Calculations on Ho₂O₂Se [P3̄m1, No. 164] with r²SCAN yield a density of 8.64 g/cm³ and an energy above competing phases of -89 meV/atom.
With r²SCAN, we obtain for spinel Y2CdTe4 [Fd-3m] a density of 5.32 g/cm³, an energy above competing phases of 17 meV/atom and a cohesive energy of 3.99 eV/atom.
With r²SCAN, we obtain for RbAc2Ag5Sn [P-6m2] a density of 7.35 g/cm³, a cohesive energy of 3.13 eV/atom and a states at Fermi level of 0.335 per eV per atom.
Calculations on MgLi₂Cl₄ [Imma, No. 74] with r²SCAN yield a density of 2.12 g/cm³, an energy above competing phases of -4 meV/atom and a cohesive energy of 3.55 eV/atom.
With r²SCAN, we obtain for AlZnPt₂ [Fm3̄m, No. 225] a density of 14.05 g/cm³, an energy above competing phases of 68 meV/atom, a cohesive energy of 4.91 eV/atom and a states at Fermi level of 0.38 per eV per atom.
With r²SCAN, we obtain for Nb₃LiO₃ [Pm3̄m, No. 221] a density of 7.03 g/cm³, an energy above competing phases of 199 meV/atom, a cohesive energy of 6.12 eV/atom and a states at Fermi level of 0.55 per eV per atom.
Calculations on V₂ThYSi₂ [P4mm, No. 99] with r²SCAN yield a density of 6.65 g/cm³, a cohesive energy of 5.35 eV/atom and a states at Fermi level of 0.456 per eV per atom.
With r²SCAN, we obtain for CuLiCl₂ [R3̄m, No. 166] a density of 3.53 g/cm³, an energy above competing phases of 112 meV/atom and a cohesive energy of 3.24 eV/atom.
With r2SCAN+rVV10, we obtain for CoCl₂ [P3̄m1, No. 164] a density of 3.52 g/cm³, an energy above competing phases of -230 meV/atom and a cohesive energy of 3.61 eV/atom. Experiment gives CoCl2 (R-3m) a cohesive energy of 3.47 eV per atom. Experiment gives CoCl2 (hexagonal, R-3m) a density of 3.36 g/cm³ (298 K).
Calculations on Ba₄GeAs₄ [P4̄3n, No. 218] with r2SCAN+rVV10 yield a density of 5.09 g/cm³, an energy above competing phases of -13 meV/atom and a cohesive energy of 4.01 eV/atom. In experiments on Ba4GeAs4 (P-43n), the density is 5.04 g/cm³ (single crystal, measured density).
Calculations on K7Bi9O24 [Pm] with r²SCAN yield a density of 7.10 g/cm³, an energy above competing phases of 30 meV/atom, a cohesive energy of 3.63 eV/atom and a states at Fermi level of 0.06 per eV per atom.
With GGA-PBE, we obtain for LaH3 [Fm-3m] a density of 5.46 g/cm³, an energy above competing phases of -21 meV/atom, a cohesive energy of 3.33 eV/atom and a states at Fermi level of 0.02 per eV per atom. Measurements on LaH3 (Fm-3m) find a density of 5.26 g/cm³.